SnZrS2Se2 in Pm, #6; B1WC (remark: doubtful: the step to a band edge, which was taken from another method's bands, may not hold here); calculated E_gap 0.42 eV
Ti2Sn3C5 in P3m1; DD-r2SCANH; calculated E_gap 1.52 eV